DFT results

TiSiO4 (titanium orthosilicate) in I4_1md, #109 was studied in GGA-PBEsol, where its E_form equals -2.91 eV atom⁻¹.